formula  space group  system  functional  remark  result
silicon-I  -  Si interstitial paired with substitutional Au (Si_i–Au_Si), total spin moment of 1 μB in the 0 charge state and 0 μB in the -1 charge state, with a metastable structure in the 0 charge state  HSE  it has rearranged away from the named sites; one charge is never the lowest (negative U); the carrier changes its orbital on the way; one vibration describes it poorly; such barriers missed their lab check, and real ones can be far lower  height of the crossing point above the initial-state minimum in the configuration coordinate diagram, electron capture at q = 0 0.06 eV; electron capture barrier from Marcus theory (initial charge state 0) 0.01 eV
initially bare InP(110), after adsorbing 12.2 O per nm²  -  removal of one surface atom as In(g), 1.47 nm² cell  RPBE//r²SCAN+rVV10  not checked against measurements; a rebuilt layer, which a real surface needn't reach; an upper bound  E_removal (easiest site found, any ligands from the surface) 3.85 eV
amorphous In-Ga-Zn oxide (In:Ga:Zn = 5:1:3)  -  In atom (bonded to 5 O; 3.66 Å from the defect) at interstitial H (charge -1; as H on metal; nearest metals In at 1.8 Å, In at 1.9 Å, Zn at 2.7 Å, Zn at 3.4 Å and In at 3.4 Å)  r²SCAN  not checked against measurements; a learned potential made the glass; usually not the lowest form at this charge; includes a lasting rearrangement of the glass; without the cell's charged background, about 0.2 eV higher per unit of positive charge; with the core hole its sign may differ  initial-state In 1s core-level shift (CLS) from the mean In binding energy in the defect-free film 0.17 eV; initial-state ΔBE(In 1s) vs. the same atom without the defect 0.00 eV
P63mc 4H-SiC with 2.78% Zn occupancy of the C sublattice (1.3×10²¹ cm⁻³)  -  charge-neutral periodic doping, hexagonal site bonded to 4 silicon atoms, cell fixed to the undoped r2SCAN lattice, dopant site symmetry 3m, no spin-orbit interaction  HSE06 on r²SCAN geometries  not checked against measurements; another form is close in energy, and other methods may prefer it  total spin moment per impurity 1.99 μ_B; local magnetic moment of Zn 0.38 μ_B; magnetic moment on the atoms neighboring Zn 0.45 μ_B
an O vacancy near the interface of SiO2 on relaxed Si0.75Ge0.25(001)  -  0.0 Å into the amorphous SiO2 from interface 1, at a site bonded to 2 Si  r²SCAN  one site in one model; shallow levels aren't counted  charge state with the lowest formation energy at every Fermi level in the Si0.75Ge0.25 gap 0.00 e
vanadium-doped 2H-MoTe2 (P63/mmc) at a doping level of 4.1×10²⁰ atoms/cm³ (3.12% Mo-site substitution)  -  bulk layered compound, periodic impurities in the neutral charge state, lattice vectors from r2SCAN+rVV10 before doping, SOC off  TASK on r²SCAN+rVV10 geometries  the same calculation in HSE06 missed its lab check  calculated doping-induced band gap change between the host-like band edges -0.038 eV
4H-SiC  P63mc  Mg on Si's site next to interstitial F, 4H polytype, charge 0, spin 1/2, on the quasi-cubic site of Si, about Cs symmetry  r²SCAN on HSE06 geometries  -  integrated spin density summed over all C sites 0.91 electrons; integrated spin density summed over all F sites 0.02 electrons; integrated spin density summed over all Mg sites 0.04 electrons; integrated spin density summed over all Si sites 0.03 electrons
the gas-phase protolysis SiF4 + PH3 → PH2SiF3 + HF  -  -  PBE0-D3(BJ)//ωB97X-D3(BJ)  -  enthalpy change of the reaction at 298 K 115.9 kJ mol⁻¹